According to r2SCAN+rVV10, the etch reaction NiCl2(s) + 2 Hhfac(g) → Ni(hfac)2(g) + 2 HCl(g) of NiCl2(s) [R-3m] (remark: a structure isn't fully relaxed; another spin state is close in energy) has a net reaction energy per atom removed of 1.68 eV. At the r2SCAN+rVV10 level, the reaction Al* + 3 F* + 2 PMe3(g) → Al vacancy + AlF3(PMe3)2(g) at a top Al atom (originally bonded to 3 O and 3 F) on fluorinated α-Al2O3(0001) with 15.3 F/nm² (1.37 nm² supercell) (remark: not checked against measurements) shows a net reaction energy per atom removed of 2.53 eV. At the HSE06-D3(BJ)//r2SCAN+rVV10 level, the reaction Zr* + 4 F* + HCl(g) → Zr vacancy + ZrF3Cl(g) + HF(g) at a top Zr atom (originally bonded to 6 F) on β-ZrF4(-111) slab (1.80 nm² supercell) (remark: r2SCAN+rVV10 missed its lab check on which materials etch) shows a net reaction energy per atom removed of 2.56 eV. According to HSE06-D3(BJ)//r2SCAN+rVV10, the reaction Sc* + 3 F* + 2 Al(CH3)3(g) → Sc vacancy + ScF(CH3)2(g) + 2 AlF(CH3)2(g) at a top Sc atom (originally bonded to 6 F) on ScF3 (100) facet at its site of sixfold coordination (1.62 nm² supercell) (remark: r2SCAN+rVV10 missed its lab check on which materials etch; includes a rearrangement of the surface; the vacancy's form may be peculiar to r2SCAN+rVV10) has a net reaction energy per atom removed of 6.13 eV. According to rev-vdW-DF2//r2SCAN+rVV10, the reaction Al* + 3 F* + 3 Sn(acac)2(g) → Al vacancy + Al(acac)3(g) + 3 SnF(acac)(g) at a top Al atom (originally bonded to 5 F) on amorphous AlF3 (a-AlF3) (1.39 nm² supercell) (remark: r2SCAN+rVV10 missed its lab check on which materials etch; one site of one small amorphous model) has a net reaction energy per atom removed of 2.00 eV. According to rev-vdW-DF2//r2SCAN+rVV10, the etch reaction HfF4(s) + 2 pyridine(g) → HfF4(py)2(g) (py = pyridine) of bulk HfF4 [C2/c] (remark: only r2SCAN+rVV10 has a lab check's verdict) has a net reaction energy per atom removed of -0.03 eV. According to HSE06-D3(BJ)//r2SCAN+rVV10, the etch reaction LaF3(s) + 3 CH4(g) → La(CH3)3(g) + 3 HF(g) of LaF3(s) [P-3c1] (remark: only r2SCAN+rVV10 has a lab check's verdict) has a net reaction energy per atom removed of 12.61 eV. At the r2SCAN+rVV10 level, the etch reaction Ru(s) + 3 Hacac(g) → Ru(acac)3(g) + 1.5 H2(g) of bulk-phase Ru [P63/mmc] shows a net reaction energy per atom removed of 0.86 eV.